DFT results

DFT-PBEsol gives AgZn2ScSe4 (Pm) a K0 of 55 GPa. DFT-PBEsol predicts that tetragonal RuPt (P4/mmm) has a volume per atom of 14 Å³ per atom. DFT-HSE06 predicts that Rb2AgBr7 (I4/mmm) has a density ρ of 3.716 g/cc, an average nearest-neighbour interatomic distance of 2.801 Å, a cell length a of 8.099 Å, a c-axis lattice parameter of 11.42 Å and a mean Ag-site bond distance (CN = 4) of 2.465 Å. MACE-MPA-0 (machine-learned potential) gives Pd3Co5 (Pmm2) a formation energy per atom of 0.1 eV/atom.